Calculated properties

* Cp adsorbed on Rh(111) precovered with 3.0 I per nm², surface cell area 1.01 nm²: rev-vdW-DF2 minimum bond length from adsorbed-species carbon to surface rhodium 2.11 Å, longest C–C bond in the adsorbed species 1.48 Å